PBEsol on HSE06 geometries run on AlN, vacancy–B complex (Va_N–B_Al), charge 0, spin 1/2, about Cs symmetry, nucleus: N with 1 B at 1.60 Å and 3 Al at 1.90 to 1.94 Å, 1.6 Å from the atom with the most spin finished: isotropic hyperfine parameter A_iso of ¹⁴N = 13.0 MHz, axial part b of the ¹⁴N hyperfine interaction (A∥ = a_iso + 2b) = 1.70 MHz, C_Q(¹⁴N) = 1.29 MHz, atomic spin population (Voronoi partitioning) = 0.046 electrons